Simulation summary

DFT-r2SCAN gives PdPt2Zn (space group P4/mmm) a Pd 4d orbital occupancy per atom of 9.3, an occupied Pd 4d band center relative to the Fermi level of -2.52 eV, a Pt 5d orbital occupancy per atom of 9.2, an occupied Pt 5d band center relative to the Fermi level of -2.99 eV, a Zn 3d orbital occupancy per atom of 10 and an occupied Zn 3d band center relative to the Fermi level of -7.17 eV.
DFT-r2SCAN gives VFeIrAl (space group F-43m) a V 3d orbital occupancy per atom of 3.8, an occupied V 3d band center relative to the Fermi level of -2.65 eV, a Fe 3d orbital occupancy per atom of 6.9, an occupied Fe 3d band center relative to the Fermi level of -2.17 eV, an Ir 5d orbital occupancy per atom of 8.0 and an occupied Ir 5d band center relative to the Fermi level of -3.96 eV.
r²SCAN+rVV10 predicts that C7H8N4S (space group P21) has a S 3p orbital occupancy per atom of 4.4 and a normalized first moment of the occupied S 3p projected density of states about the VBM of -1.43 eV.
DFT-r2SCAN predicts that Rb2HAsO4·2H2O (space group P21/c) has a Rb 4p orbital occupancy per atom of 6.0, a normalized first moment of the occupied Rb 4p projected density of states about the VBM of -8.42 eV, a H 1s orbital occupancy per atom of 0.4, a normalized first moment of the occupied H 1s projected density of states about the VBM of -6.07 eV, an As 4s orbital occupancy per atom of 0.5 and a normalized first moment of the occupied As 4s projected density of states about the VBM of -7.80 eV.